Simulation summary

When a Zn atom (bonded to 4 O; 2.62 Å from the defect) at an O vacancy holding two H (charge +2; as one H on metal and a hydroxyl; the missing O was bonded to 4 Zn; nearest metals Zn at 1.8 Å, Zn at 2.1 Å, Zn at 2.7 Å, Zn at 2.9 Å and Ga at 3.5 Å) in amorphous In-Ga-Zn oxide (In:Ga:Zn = 1:3:6) is calculated with r²SCAN (remark: not checked against measurements; a learned potential made the glass; without the cell's charged background, about 0.2 eV higher per unit of positive charge; with the core hole its sign may differ), the initial-state Zn 1s binding-energy shift (relative to its element's mean in the defect-free film) is 0.25 eV and the initial-state Zn 1s binding-energy shift (relative to the same atom without the defect) is 0.55 eV.
We ran r²SCAN on Ni at the bcc Mo Σ3(110) twist grain boundary (substituting on the most compressed Mo site, one solute atom per 0.84 nm²) (remark: this method missed its lab check) and found that its segregation energy from a substitutional site in bulk Mo (negative if bound) is 0.03 eV.